Computed values

F⁻-induced rupture of the Si–Si bond in the model silicon cluster SiH₂(SiH₃)-SiH₃ in water with NH₄⁺ present, associative mechanism, 3 additional explicit waters, preformed etchant complex at 1 mol/L
functional: ωB97M-V/C-PCM//B3LYP-D4
remark: this method missed its lab check; the change with temperature is unreliable
log10 of the Eyring rate per bond in s⁻¹ (80 °C, 1 mol/L of preassociated etchant): -4.1

Nb–N bond-breaking step in wet etching of surface-oxidized niobium nitride by aqueous HF with H₃O⁺ (NbO(OH)₂-NHNbO(OH)₂ cluster), extra explicit H2O: 3, etchant: 1 mol/L, preassociated, pathway: metal binds incoming ligand first
functional: PBE0-D3(BJ)/SMD//B3LYP-D4
remark: this method missed its lab check; the change with temperature is unreliable; the metal has fewer neighbors than in many solids, so may react far more easily than its film; the metal may hold too few waters; ωB97M-V's barriers on metals are below measured ones; forms with a further bridge, which can be much lower, were left out
log10 of the Eyring rate per bond in s⁻¹ (80 °C, 1 mol/L of preassociated etchant): 6.9

aqueous oxidation of the Si-Si bond of Si(OSiH3)3-SiH3 (a cluster model of silicon under its native oxide) by HO2⁻, explicit solvation by 3 extra waters, 1 molar etchant, oxidation in more than one elementary step
functional: PBE0-D3(BJ)/SMD//B3LYP-D4
remark: this method missed its lab check; the change with temperature is unreliable; rough, as its top isn't a saddle
log10 of the Eyring rate per bond in s⁻¹ (80 °C, 1 mol/L of etchant): 5.4

HF₂⁻-induced Si–Si cleavage of Si(SiH₃)(OH)₂-SiH₃ in water (cluster model for Si), associative pathway, 3 additional explicit waters, etchant concentration 1 mol/L
functional: ωB97M-V/C-PCM//B3LYP-D4
remark: this method missed its lab check; the change with temperature is unreliable
log10 of the Eyring rate per bond in s⁻¹ (80 °C, 1 mol/L of etchant): 4.6

aqueous-phase scission of the aluminum–oxygen bond in Al(OH)F(H₂O)-OAl(OH)₂(H₂O) (a molecular model for Al₂O₃) by HCl, extra explicit H2O: 3, etchant: 1 mol/L, preassociated, pathway: metal binds incoming ligand first
functional: LC-ωPBE-D3(BJ)/SMD//B3LYP-D4
remark: this method missed its lab check; the change with temperature is unreliable; the metal has fewer neighbors than in many solids, so may react far more easily than its film; the metal may hold too few waters; ωB97M-V's barriers on metals are below measured ones; forms with a further bridge, which can be much lower, were left out
log10 of the Eyring rate per bond in s⁻¹ (80 °C, 1 mol/L of preassociated etchant): 2.3

cleavage of the Si-N bond in Si(NH₂)₂F-NHSiH₃ (Si3N4 cluster model) by aqueous F⁻ in the presence of NH₄⁺, associative mechanism, 3 additional explicit waters, preformed etchant complex at 1 mol/L
functional: LC-ωPBE-D3(BJ)/SMD//B3LYP-D4
remark: this method missed its lab check; the change with temperature is unreliable; probably overstates the barrier, as another protonated group would leave first; ωB97M-V's Si-N barriers are far below those from measured etch rates
log10 of the Eyring rate per bond in s⁻¹ (80 °C, 1 mol/L of preassociated etchant): 6.2

Ge–Si bond cleavage in Ge(SiH₃)(OH)₂-SiH₃ (a cluster model of SiGe) by HF together with H₃O⁺ in aqueous solution, associative mechanism, 3 additional explicit waters, preformed etchant complex at 1 mol/L
functional: r²SCAN-D4/SMD//B3LYP-D4
remark: this method missed its lab check; the change with temperature is unreliable; ωB97M-V's barriers for Ge and SiGe are far above those from measured etch rates
log10 of the Eyring rate per bond in s⁻¹ (80 °C, 1 mol/L of preassociated etchant): -12.0

Si(SiH₃)₂(OH)-SiH₃ + OH⁻ + N(CH₃)₄⁺ (aqueous Si–Si cleavage, Si cluster model), associative mechanism, 3 additional explicit waters, preformed etchant complex at 1 mol/L
functional: LC-ωPBE-D3(BJ)/SMD//B3LYP-D4
remark: this method missed its lab check; the change with temperature is unreliable
log10 of the Eyring rate per bond in s⁻¹ (80 °C, 1 mol/L of preassociated etchant): 4.8